ZrTi$_2$Pd$_4$As$_4$ in Pm, No. 6 by r2SCAN -> elastic stiffness constant C$_{46}$ -0.6 GPa